Calculated properties

bare buckled-dimer Si(100)-p(2×2) vs a-HfO2 (6.7 OH/nm²), initial uptake of PH3 with no inhibitor, partial pressure of the precursor: 10 Pa
functional: transition-state theory on rev-vdW-DF2//r2SCAN+rVV10 (no better than guessing on published processes)
remark: this method missed its lab check on sticking probabilities; first steps on ideal surfaces, not a film's selectivity; one patch of a glass that a learned potential made; the limits are for a further step that takes 1 s or no time; this approach missed its lab check on selectivity; uptake on HfO2 may be too low; uptake on bare Si may be too low
lower limit of log₁₀[r_uptake(bare Si)/r_uptake(HfO2)] at 400 °C: 3.6
lower limit of log₁₀[r_uptake(bare Si)/r_uptake(HfO2)] at 500 °C: 1.5
lower limit of log₁₀[r_uptake(bare Si)/r_uptake(HfO2)] at 600 °C: -0.1
log10 uptake rate ratio (bare Si/HfO2, 400 °C, upper bound): 17.7
log10 uptake rate ratio (bare Si/HfO2, 500 °C, upper bound): 15.8
log10 uptake rate ratio (bare Si/HfO2, 600 °C, upper bound): 14.3